Simulation summary

Within HSE06 hybrid DFT, BaCdSbH [#164] is found to have a calculated VBM–CBM gap of 1.3 eV.
LiAgTa2O6 [#146] was studied in HSE06 hybrid DFT, where its calculated VBM–CBM gap equals 3.9 eV.
AlGeTe3 [#12] was studied in HSE06 hybrid DFT, where its calculated VBM–CBM gap equals 1.7 eV.
Within HSE06 hybrid DFT, Cs2CeBr6 [#225] is found to have a calculated VBM–CBM gap of 2.6 eV.
Within HSE06 hybrid DFT, TlCuO [#63] is found to have a calculated VBM–CBM gap of 1.2 eV.
TlRa2NbO6 [Fm-3m] was studied in HSE06 hybrid DFT, where its calculated VBM–CBM gap equals 3.5 eV.
Within HSE06 hybrid DFT, H3B3O3 [R3] is found to have a calculated VBM–CBM gap of 7.3 eV.
Within HSE06 hybrid DFT, CsLi2Cl3 [#63] is found to have a calculated VBM–CBM gap of 7.0 eV.